Calculated properties

1. Ag2FeVS4 (No. 38), constrained to the Ag2FeSnS4 lattice: DFT-r2SCAN magnetization M 0.16 μ_B/atom
2. Fe2B (iron hemiboride) (No. 12): DFT-PBEsol magnetization M 1.14 μ_B/atom [experiment: Fe2B (Al2Cu type, I4/mcm): saturation moment per atom 1.28 μB (bulk magnetic measurements)]
3. Co6ZnGaSn4 (P6/mmm): GAM magnetization M 0.60 μ_B/atom
4. Cu2Co2PtNi (P4/mmm), -0.5% biaxial strain in the (001) plane: DFT (LDA) magnetization M 0.65 μ_B/atom
5. MnCo3Ga4 (No. 123), +3% strain along [001], no Poisson relaxation: HISS magnetization M 1.06 μ_B/atom
6. FeTaTe3 (No. 11): DFT (LDA) magnetization M 0.39 μ_B/atom
7. GdOF (gadolinium oxide fluoride) (No. 129): DFT-r2SCAN magnetization M 2.33 μ_B/atom
8. FeSnF6 (R-3): DFT-PBEsol magnetization M 0.51 μ_B/atom
9. Cd2Mn2SeTe3 (No. 156): DFT (LDA) (remark: not the ground state) magnetization M 1.25 μ_B/atom
10. gamma′-trinickel aluminide (No. 221), uniaxial strain ∥ [001]: +2%: DFT-HSE06 magnetization M 0.30 μ_B/atom [experiment: unstrained Ni3Al (L12, Pm-3m): saturation moment per atom 0.0575 μB]
11. Co3PtN (No. 221): DFT-PBEsol magnetization M 0.99 μ_B/atom
12. Mo3ZrSe8 (No. 164), constrained to the Hf3ZrSe8 lattice: SOGGA magnetization M 0.00 μ_B/atom
13. FeNi5 (No. 10): DFT-PBEsol magnetization M 0.99 μ_B/atom
14. CsCoS2 (No. 71): r2SCAN-L magnetization M 0.87 μ_B/atom
15. CrAu4 (No. 12), ε_biax = +4.5% in the (001) plane: HISS magnetization M 0.00 μ_B/atom
16. LiRuF6 (No. 149): r2SCAN-L magnetization M 0.38 μ_B/atom
17. MnCo2Al3 (No. 65): DFT-r2SCAN (remark: not the ground state) magnetization M 0.00 μ_B/atom
18. Ni4Au (No. 12): DFT-r2SCAN magnetization M 0.60 μ_B/atom
19. Zr4CuPd3Al4 (No. 10): DFT-r2SCAN magnetization M 0.32 μ_B/atom
20. Mn5Hg3S8 (P3m1): DFT-PBEsol (remark: not the ground state) magnetization M 1.55 μ_B/atom
21. VRuIrGa (No. 216), at 1.5 GPa: v2-sregTM magnetization M 0.25 μ_B/atom
22. Sr2Fe2OSe2F2 (No. 139), at 12 GPa: DFT-HSE06 magnetization M 0.89 μ_B/atom
23. stannite-type Cu2CoGeSe4: r2SCAN+rVV10 magnetization M 0.00 μ_B/atom
24. V2Zn5Fe (No. 21): v2-sregTM (remark: doubtful) magnetization M 0.12 μ_B/atom